DFT results

We ran GW (G0W0 from PBE) on rhombohedral AgF2H [R-3m, no. 166] (same cell size and shape as NaHF2) and found that its theoretical bandgap energy is 4.10 eV. When rhombohedral BiLi7O6 [R3, no. 146] (same cell size and shape as Li7TaO6) is calculated with DFT-PBE, the theoretical bandgap energy is 2.40 eV. We ran hybrid DFT (HSE06) on rhombohedral N2SiZn [R3m, no. 160] (pressurized to 15 GPa) and found that its theoretical bandgap energy is 2.15 eV. When cubic CsSnBr3 [Pm-3m] (+1% biaxial strain in the (110) plane) is calculated with GW (G0W0 from PBEsol), the theoretical bandgap energy is 1.16 eV.